Q: What does PET-OMAD-S (machine-learned potential) give for AsIn₃Sb₂ (I4̄m2)?
A: The elastic stiffness constant C44 is 29.31 GPa, the ν_VRH is 0.295, the calculated Vickers hardness (empirical relation) is 3.267 GPa, the polycrystalline P-wave velocity is 3.624 km s⁻¹, the aggregate shear-wave velocity V_S is 1.955 km s⁻¹ and the Debye temperature (elastic) is 203.8 K.

Q: What does PBE give for ordered Mg₀.₅Cd₀.₂₅Zn₀.₂₅Te (Pm) (remark: without LO-TO splitting)?
A: The highest Γ-point phonon frequency is 251 1/cm.

Task: estimate the revPBE result for ordered Mg₂Ge₀.₅Si₀.₅O₄ (P3m1).
Answer: electron band mass 0.41 mₑ

Q: What does PBEsol give for CN₂TaW₂ (P3m1) (at 2 GPa)?
A: The N(E) within ~0.4 eV of E_F is 0.500 states/eV per atom.

Task: estimate the PBE result for PdAg2Cu3Sn2 (Pm) (-1.6% uniaxial strain along [100]).
Answer: length of lattice vector a 4.981 angstrom, lattice parameter b 4.618 angstrom, cell length c 5.725 angstrom, calculated density 9.461 g/cm3, ⟨d_NN⟩ 2.765 angstrom and shortest Pd–X distance (X in the first shell) 2.787 angstrom

Task: estimate the HSE06@PBE result for Li4H3O3Cl (P21/m).
Answer: calculated lowest direct band-gap energy E_dir 6.406 eV

Task: estimate the PBEsol result for ordered ScGa₀.₅Al₀.₅O₃ (R3).
Answer: calculated density 4.600 g/cm3, ⟨d_NN⟩ 1.938 angstrom, length of lattice vector a 5.123 angstrom, cell length c 13.47 angstrom and avg. NN distance at the Ga site (6 neighbors) 2.014 angstrom

Task: estimate the PBE+D3(BJ) result for ordered ZnGe₀.₅Si₀.₅N₂ (Pc).
Answer: hole effective mass m_h* harmonically averaged over directions 0.727 mₑ